PbCdTe2 in R-3m, Bi substituting for Te, 1 in 14 by r2SCAN => computed ε(lowest unoccupied) − ε(highest occupied) 0.000 eV
Na5Cl3Br2 in C2/m, (100) surface, 9.1 Å film by PBE => electron affinity χ 2.07 eV
AlPd2 (010) surface in No. 62, 4.1 Å film by SevenNet-0 (machine-learned potential) => E_surf 1.48 J/m^2
ordered PbTe0.5S0.5 (11-20) surface in No. 166, 8.9 Å film by HSE06@PBE => computed Eg 1.77 eV
Zr2HfCN2 (110) surface in No. 107, 6.9 Å film by LDA => vacuum work function 2.89 eV
ThPd2Si2 in I4/mmm, Ni substituting for Pd, 1 in 10 by r2SCAN => density of states N(E) averaged over approximately EF ± 0.4 eV 0.459 states/eV per atom
Na3ZrF8 in Cmcm, neutral Zr-on-Na antisite (site 2 of 2), 24-atom cell, from the pure elements by PBE => formation energy -7.08 eV
coesite (SiO2) in C2/c, Sn substituting for Si (site 2 of 2), 1 in 8 by revPBE+D3(BJ) => computed largest Eg near the Fermi energy 3.868 eV, computed ε(lowest unoccupied) − ε(highest occupied) 3.868 eV; vs experiment: undoped SiO2 (quartz, P3121): band gap 9.0 eV (approximate)
Ge2SiC3 in Cm by MACE-MPA-0 (machine-learned potential) => GH 65.43 GPa, VRH-averaged elastic modulus E 169.8 GPa, νH 0.298, Vickers hardness predicted by an empirical model 9.879 GPa, longitudinal sound velocity vl (polycrystalline) 6.885 km s⁻¹, polycrystalline shear wave velocity 3.695 km s⁻¹
NaTl-type ZnLi (111) surface in No. 227, 14.0 Å film by LDA => density of states N(E) averaged over approximately EF ± 0.2 eV 0.407 states/eV per atom
Si3Ge2Sn in No. 156 by TPSS (remark: doubtful: it includes the strain energy of another functional's geometry) => ΔHf 0.10 eV per atom
Si4Ge2CSn in Cm by PBE => energy relative to the composition-weighted average of Si4Ge3Sn and Si4C3Sn in their P3m1 forms 67.72 meV per atom
Sn2AsPCl2 in Pm, sheet, 2 layers by r2SCAN+D3(BJ) (remark: doubtful) => valence band maximum below the vacuum level 4.75 eV
Mn2Sb (100) surface in No. 129, 9.7 Å film by r2SCAN (remark: not the ground state; doubtful: it includes the strain energy of another functional's geometry) => E_surf 1.35 J/m^2
VTiSi4 (010) surface in No. 38, 5.2 Å film by PBE => vacuum work function 4.51 eV
ordered GaSe0.75S0.25 in No. 156, substitutional Fe on the Ga site (FeGa) (site 4 of 4), under +2% of biaxial strain in the (0001) plane, 1 in 16 by SevenNet-0+D3(BJ) (machine-learned potential) => substitution energy E_sub 1.66 eV
ThGa2 in I41/amd, In substituting for Ga, under +1.6% of biaxial strain in the (001) plane, 25% In by r2SCAN => computed ε(lowest unoccupied) − ε(highest occupied) 0.000 eV
cotunnite-type BaCl2 (001) surface, 14.0 Å film by rev-vdW-DF2 => valence band maximum below the vacuum level 6.81 eV
orthorhombic AgCsCl2 (001) surface, 8.7 Å film by PBE => mean nearest-neighbour distance 2.810 Å, height difference between the highest and lowest nuclei in the film 6.165 Å, smallest interatomic separation 2.527 Å
MgSiO3 ilmenite (0001) surface, 9.2 Å film by PBE+D3(BJ) => computed Eg 4.86 eV; vs experiment: bulk MgSiO3 (enstatite, Pbca): band gap 8.8 eV (300 K, normal-incidence specular reflectance)
Ni2KSe2 in No. 139, substitutional Al on the Ni site (AlNi), 1 in 10 by r2SCAN => substitution energy E_sub -1.11 eV
ordered Ba0.5Sr0.5O (110) surface in No. 123, 10.7 Å film by PW91 => computed Eg 1.90 eV
ordered Hf0.5Ti0.5WO4 in No. 1 by PBEsol => density of states N(E) averaged over approximately EF ± 0.4 eV 0.436 states/eV per atom, energy relative to the composition-weighted average of HfWO4 and TiWO4 in their Pc forms 2.837 meV per atom
ordered Rb0.5Na0.5Cl0.5I0.5 (110) surface in No. 99, 9.7 Å film by PBE => E_surf 0.10 J/m^2